{"formula": "a-Si₃N₄ with 4.3 NH₂/nm² and 4.3 NH/nm²", "case": "reaction N-[C3H7Cl2Si]* + MoO2Cl2 → N-MoOCl2(O[C3H7Cl2Si])* at a full inhibitor layer of trichloro(propyl)silane (bound by Si(nPr)Cl3 + H* → SiC3H7Cl2* + HCl; 2.6 per nm²), simulation cell cross-section 1.16 nm²", "xc": "r2SCAN+rVV10", "remark": "not checked against measurements; its edge-sharing tetrahedra may be unusually reactive; one patch of a glass that a learned potential made; the slab has a lower form", "adsorbed-product state energy with respect to the isolated reactants [eV]": -0.26}
{"formula": "gaseous Si(nPr)", "case": "name: propylsilicon", "xc": "binary-encounter-Bethe (BEB) theory on Hartree-Fock orbitals with an ωB97M-V threshold", "remark": "not checked against measurements", "σ_ion (total, electron impact, 8 eV) [Å²]": 0.362, "σ_ion (total, electron impact, 10 eV) [Å²]": 0.990, "σ_ion (total, electron impact, 12 eV) [Å²]": 1.79, "σ_ion (total, electron impact, 15 eV) [Å²]": 3.10, "σ_ion (total, electron impact, 20 eV) [Å²]": 5.81, "σ_ion (total, electron impact, 30 eV) [Å²]": 9.45}
{"formula": "the gas-phase dissociation MgCl(OtBu) → MgCl + OtBu", "xc": "r2SCAN-D4//ωB97X-D3(BJ)", "remark": "not checked against measurements", "bond dissociation energy at 0 K [eV]": 3.87}
{"formula": "Al(CH3)F adsorbed on Al-terminated RuAl(100)", "xc": "rev-vdW-DF2", "remark": "this method missed its lab check", "formation energy w.r.t. Al(s) + CH₄(g) + HF(g) + H₂(g) [eV]": -1.61}
{"formula": "Al(CH₃)₂ adsorbed on (110)-oriented, Al/Ni-terminated NiAl after prior adsorption of 8.5 CO per nm²", "case": "cell cross-section 0.94 nm^2", "xc": "r2SCAN+rVV10//rev-vdW-DF2", "remark": "the same calculation in rev-vdW-DF2 missed its lab check on clean surfaces", "formation energy w.r.t. Al(s) + CH₄(g) + H₂(g) [eV]": 0.57}
{"formula": "wurtzite BeO", "sg": "P6₃mc", "case": "interstitial fluorine atom, q = -1, w/o free-carrier scattering, directional avg.", "xc": "HSE06 (partly with r2SCAN force constants) + T-matrix and Boltzmann transport", "remark": "the same calculation in r2SCAN missed its lab check on dopants that give free carriers; the defect's scattering is probably a little low", "lattice heat conductivity for 1 × 10¹⁷ defects per cubic centimetre at 300 K [W/m-K]": 381, "phonon heat conductivity for 1 × 10¹⁸ defects per cubic centimetre at 300 K [W/m-K]": 374, "kL (300 K, defect conc. 1e19 cm⁻³) [W/m-K]": 313, "lattice thermal conductivity κL (300 K, 1e20 defects/cm³) [W/m-K]": 150, "κph (T = 300 K, n_def = 1 × 10²¹ cm⁻³) [W/m-K]": 48.5}
{"formula": "bare molybdenum(110)", "case": "reaction GaMe3 → GaMe2* + Me* (GaMe3 = trimethylgallium) at a full inhibitor layer of butanethiol (bound by BuSH → C4H9S* + ½ H2; 5.9 per nm²), less one molecule per cell,, cell footprint 1.54 nm², gas pressure set to 10 Pa", "xc": "transition-state theory on r2SCAN+rVV10", "remark": "not checked against measurements; from a constrained structure, not a true saddle; the top may be a constrained point on the way into the layer; with estimated vibrations", "Arrhenius activation energy of the reaction from the adsorbed state at 250 °C [eV]": 0.75, "log10 of the pre-exponential factor for the reaction from the adsorbed state in s⁻¹ at 250 °C": 12.1, "log10 of the forward rate constant from the adsorbed state (s⁻¹) at 250 °C": 4.9, "lg(k_rev/s⁻¹), T = 250 °C": 2.9, "log10 of the site-normalized forward reaction rate in s⁻¹ at 250 °C, treating the reaction as irreversible": -4.4}
{"formula": "amorphous InGaZnO4 of low density (4.75 g/cm³)", "case": "Ga atom (bonded to 4 O at 1.81 to 1.91 Å) (the lower in coupling of 2 such), defect-free, quenched sample 1", "xc": "LAK on r2SCAN geometries", "remark": "such values missed their lab check; a learned potential made the glass", "⁷¹Ga C_Q [MHz]": -21.1}
{"formula": "gaseous RuO2Br2", "case": "name: dibromodioxoruthenium", "xc": "B2GP-PLYP-D3(BJ)//ωB97X-D3(BJ)", "remark": "not checked against measurements", "vertical EA [eV]": 2.39, "EA_ad [eV]": 2.89, "anion VDE [eV]": 2.81}
{"formula": "CH₂N(a) → CH₂(a) + N(a) on CoSi(100)-Co/Si", "xc": "RPBE//rev-vdW-DF2", "activation barrier relative to the adsorbed reactant [eV]": 1.55}
{"formula": "H₂O on the bare tungsten (110) surface", "case": "undissociated, 0.88 molecules/nm²", "xc": "rev-vdW-DF2", "remark": "the same calculation in r2SCAN+rVV10 missed its lab check", "Ead (negative values indicate attraction to the surface) [eV]": -0.72}
{"formula": "clean (0001) surface of cobalt", "case": "N atom (bonded to 2 H and C, and to Co of the surface) of intact adsorbed aniline, at a coverage of 1.19/nm²", "xc": "r2SCAN+rVV10", "d(N–H) [angstrom]": 1.01, "d(N–C) [angstrom]": 1.41, "interatomic distance of the N-Co bond (adsorbate to substrate) [angstrom]": 2.14, "Δz above the uppermost heavy atom of the adsorbate-free surface [angstrom]": 2.3}
{"formula": "N(CH₃)₂* on mixed Ru/Si-terminated RuSi(110) (CsCl structure)", "xc": "rev-vdW-DF2", "remark": "this method missed its lab check", "formation energy (gas-phase references: CH₄, NH₃, H₂) [eV]": 1.49}
{"formula": "a-InGaZnO (In:Ga:Zn = 2:1:3)", "case": "O atom (bonded to 2 In and 1 Zn; to 3 In and 1 Zn without the defect; 2.77 Å from the defect) at an O vacancy holding one H (charge +1; as H on metal; the missing O was bonded to 1 In, 2 Ga and 1 Zn; nearest metals Ga at 1.8 Å, Zn at 2.0 Å, Ga at 2.3 Å, In at 2.6 Å and In at 3.3 Å)", "xc": "HSE06 on r2SCAN geometries", "remark": "such values missed their lab check; a learned potential made the glass", "C_Q(¹⁷O) [MHz]": 3.79}
{"formula": "slab model of the monoclinic Hf₀.₅Zr₀.₅O₂ (110) surface (P21/c, free-standing, 8 cation layers)", "case": "clean slab, biaxial strain ε = +3%, Hf planes alternating with Zr planes", "xc": "HSE06 on r2SCAN+rVV10 geometries", "remark": "not checked against measurements", "γ_surf (mean of both faces, relative to the equally strained crystal) [J m⁻²]": 1.36, "energy relative to the unstrained bulk monoclinic (P21/c) phase [meV per cation]": 488.1, "ΔE_bulk of the parent crystal at the same strain vs. the strain-free m-phase (P21/c) [meV per cation]": 59.4, "absolute vacuum-level difference between the two surfaces [eV]": 0.00}
{"formula": "P63mc phase of GaN incorporating 2.7×10²¹ O atoms per cm³ in place of 6.25% of its N atoms", "case": "neutral dopants arranged periodically, fixed undoped r2SCAN cell, without spin-orbit interaction", "xc": "DFT (r2SCAN)", "remark": "not checked against measurements", "band velocity at the Fermi surface normalized to the undoped band's (corrected for the dopant array's band folding)": 1.04, "unfolded spectral weight at the Fermi level [%]": 81, "relative O weight in the band's Fermi-surface states [%]": 9.0, "host band weight on the substitution site before doping (at the Fermi surface) [%]": 4.1}
{"formula": "amorphous Al₂O₃ with 7.2 OH/nm²", "case": "reaction [C4H11O3Si]* + Mo(CO)6 → [C4H11O3Si]Mo(CO)5* + CO at a full inhibitor layer of butyltrihydroxysilane (bound by Si(nBu)(OH)3 + OH* → SiC4H11O3* + H2O; 3.6 per nm²), simulation cell cross-section 1.11 nm²", "xc": "r2SCAN+rVV10", "remark": "one patch of a glass that a learned potential made; the reference layer relaxed to a lower form; the slab has a lower form", "Bader charge of the reacting Mo atom at the transition state [e]": 1.44}
{"formula": "O solute at an interstitial site of the Σ27 (1 4̄ 1)/(1̄1 4̄ 5) asymmetric boundary in fcc Rh, 35.4°", "case": "site ranked 75 of 146 by stability with a machine-learned interatomic potential (1 = most stable), 1.09 solute atoms/nm²", "xc": "DFT (r2SCAN)", "remark": "not checked against measurements", "E_seg relative to the most stable site in bulk Rh (negative if bound) [eV]": -0.81}
{"formula": "H⁺ fragment ion production via e⁻ + RuH(PF₃)₄ → Ru(PF₃)₄ + H⁺ + 2e⁻ in the gas phase", "xc": "B2GP-PLYP-D3(BJ)//ωB97X-D3(BJ)", "remark": "not checked against measurements", "thermochemical onset at 0 K [eV]": 16.16}
{"formula": "TiC", "sg": "Fm3̄m", "case": "B at a vacancy trap on the C sublattice, B adjacent to 6 Ti, counting the cost of creating the vacancy, α-rhombohedral boron as B source, pure C as sink for the removed atom", "xc": "DFT (r2SCAN)", "remark": "not checked against measurements", "solution energy E_sol excluding zero-point energy [eV]": 1.33}
{"formula": "diamond cubic Si", "sg": "Fd3̄m", "case": "iron at a substitutional site, charge +1, spin 3/2, about Cs symmetry, nucleus: Si with 3 Si at 2.33 to 2.37 Å and 1 Fe at 2.36 Å, 2.36 Å from the atom with the most spin", "xc": "r2SCAN on HSE06 geometries", "remark": "not fully relaxed; another electronic state than HSE06's; may be spin-contaminated; sensitive to the k-mesh", "Voronoi atomic spin population ρ [electrons]": 0.100}
{"formula": "Ni(CO)(ads) → Ni(ads) + CO(ads) on Ni(111)", "xc": "r2SCAN+rVV10//rev-vdW-DF2", "remark": "this method puts whole depositions too far uphill", "surface reaction energy ΔE, each adsorbate in its own cell [eV]": 0.11}
{"formula": "decomposition of adsorbed Ir(acac)(CO)₂ to adsorbed Ir(CO)₂ and adsorbed acetylacetonate on the (211) surface of iridium", "case": "acac: acetylacetonate", "xc": "r2SCAN+rVV10//rev-vdW-DF2", "remark": "the same calculation in rev-vdW-DF2 missed its lab check; the barrier may be too low, as DFT didn't follow the whole path", "activation barrier relative to the adsorbed reactant [eV]": 0.10, "ETS − E(gas-phase reactant) [eV]": -4.99}
{"formula": "La₂Ru₃Ge₅", "sg": "Ibam", "case": "r2SCAN cell and atomic positions, with b > a > c", "xc": "r2SCAN + Boltzmann transport with a constant relaxation time", "remark": "this method missed its lab check on Hall coefficients for a constant mean free path; so anisotropic that a polycrystal's value can lie far from the mean", "ordinary low-field Hall coefficient RH for B ∥ a at 295 K (negative for electrons) [×10⁻¹⁰ m³/C]": 11.9, "ordinary Hall coefficient for B ∥ b and ωcτ ≪ 1 at 295 K (RH < 0 for electrons) [×10⁻¹⁰ m³/C]": 44.4, "ordinary weak-field Hall coefficient at 295 K with the field along the c axis (negative for electron-like carriers) [×10⁻¹⁰ m³/C]": -1.62, "directionally averaged low-field Hall coefficient R0 at T = 295 K [×10⁻¹⁰ m³/C]": 18.2}